Formula	Case	Theory	Remark	Molecular adsorption energy (negative if bound) [eV]
a-SiO2 slab with 4.1 surface OH per nm²	HfCl4 adsorbed on a full inhibitor layer of dichlorodimethylsilane (bound by SiMe2Cl2 + H* → SiC2H6Cl* + HCl; 2.8 per nm²), 1.45 nm² cell	optB88-vdW//r²SCAN+rVV10	not checked against measurements; one patch of a glass that a learned potential made; the slab has a lower form	-0.60
bare Ru(0001) slab	bis(ethylcyclopentadienyl)ruthenium adsorbed on a full inhibitor layer of butylphosphonic acid (bound by BuPO3H2 → PC4H10O3* + ½ H2; 5.7 per nm²), 1.57 nm² cell	r²SCAN+rVV10	not checked against measurements; the reference layer relaxed to a lower form	-0.67
bare W(110)	methoxo(methyl)bis(methylcyclopentadienyl)hafnium adsorbed on a full inhibitor layer of trimethoxy(propyl)silane (bound by Si(nPr)(OMe)3 → SiC5H13O2* + CH2O* + ½ H2; 2.0 per nm²), less one molecule per cell,, 1.48 nm² cell	optB88-vdW//r²SCAN+rVV10	not checked against measurements; the reference layer relaxed to a lower form	-1.63
a-Al2O3 slab with 7.2 surface OH per nm²	HfCl4 adsorbed on a full inhibitor layer of butylphosphonic acid (bound by BuPO3H2 + OH* → PC4H10O3* + H2O; 5.4 per nm²), less one molecule per cell,, 1.11 nm² cell	HSE06-D3(BJ)//r²SCAN+rVV10	not checked against measurements; it binds more strongly between the inhibitors; one patch of a glass that a learned potential made; the reference layer relaxed to a lower form; the slab has a lower form	-0.85
amorphous Si3N4, surface groups: 4.3 NH2/nm² + 4.3 NH/nm²	MoO2Cl2 adsorbed on a full inhibitor layer of benzenethiol (bound by PhSH + NH2* → C6H5S* + NH3; 3.4 per nm²), less one molecule per cell,, 1.16 nm² cell	HSE06-D3(BJ)//r²SCAN+rVV10	not checked against measurements; one patch of a glass that a learned potential made; the slab has a lower form	-1.24
bare Cu(111)	bis(cyclopentadienyl)cobalt adsorbed on a full inhibitor layer of acetic acid (bound by AcOH → C2H3O2* + ½ H2; 6.7 per nm²), 1.48 nm² cell	r²SCAN+rVV10	not checked against measurements	-0.44